DFT results

compound  space group  system  functional  remark  surface energy per unit area [J/m^2]
Rh₄Pt₅Zn intermetallic  No. 123  (101) surface, 5.4 Å thick film  HISS  doubtful: it includes the strain energy of another functional's geometry  2.06